magnesium selenide in No. 205; HSE06 hybrid DFT; theoretical smallest direct band-gap energy Eg,dir 2.70 eV; theoretical SOC-corrected band gap 2.58 eV [expt.: MgSe (zinc blende, F-43m): band gap = 4.05 eV (300 K); MgSe (zincblende, F-43m): band gap = 4.0 eV]
K2NiF4-type dibarium stannate; HSE06 hybrid DFT; theoretical smallest direct band-gap energy Eg,dir 4.71 eV; theoretical SOC-corrected band gap 4.36 eV
IrSrO4 in No. 60; HSE06 hybrid DFT; theoretical smallest direct band-gap energy Eg,dir 2.10 eV
Li6Cs2Sb2Te in No. 166; r2SCAN+rVV10; theoretical smallest direct band-gap energy Eg,dir 0.67 eV
VTaO4 in No. 18; HSE06 hybrid DFT; theoretical smallest direct band-gap energy Eg,dir 2.16 eV; theoretical SOC-corrected band gap 2.16 eV
GaScO3 in No. 185; HSE06 hybrid DFT; theoretical smallest direct band-gap energy Eg,dir 5.11 eV
Fe2O5Te in No. 2; r2SCAN+U; theoretical smallest direct band-gap energy Eg,dir 2.14 eV
Zn4Se3Cl2 in No. 4; HSE06 hybrid DFT; theoretical smallest direct band-gap energy Eg,dir 2.63 eV
Ni3Se4O15 in No. 63; r2SCAN+U+rVV10; theoretical smallest direct band-gap energy Eg,dir 3.12 eV; theoretical SOC-corrected band gap 2.94 eV
GeMo2Te4Cl2 in P-3m1; HSE06 hybrid DFT; theoretical smallest direct band-gap energy Eg,dir 1.36 eV; theoretical SOC-corrected band gap 1.13 eV
Al3O7P in No. 14; HSE06 hybrid DFT; theoretical smallest direct band-gap energy Eg,dir 6.77 eV
vaterite lutetium orthoborate in No. 15; HSE06 hybrid DFT; theoretical smallest direct band-gap energy Eg,dir 7.46 eV; theoretical SOC-corrected band gap 7.37 eV
K3Y3Sb4 in I-43d; HSE06 hybrid DFT; theoretical smallest direct band-gap energy Eg,dir 1.44 eV; theoretical SOC-corrected band gap 1.37 eV
Ca2Mg3CdP4 in P-3m1; HSE06 hybrid DFT; theoretical smallest direct band-gap energy Eg,dir 1.83 eV; theoretical SOC-corrected band gap 1.83 eV
BaTl2O2 in No. 166; HSE06 hybrid DFT; theoretical smallest direct band-gap energy Eg,dir 2.58 eV
Li2CaZrF8 in P-1; HSE06 hybrid DFT; theoretical smallest direct band-gap energy Eg,dir 7.54 eV; density 3.11 g/cm^3; signed distance to the hull of all other phases (positive above) 104 meV atom⁻¹